First-principles data

| Crystal | Space group | Method | Remark | Mean Fermi velocity [10⁵ m/s] |
|---|---|---|---|---|
| B2 W₀.₅Mo₀.₅ | Pm3̄m | LDA | doubtful | 6.142 |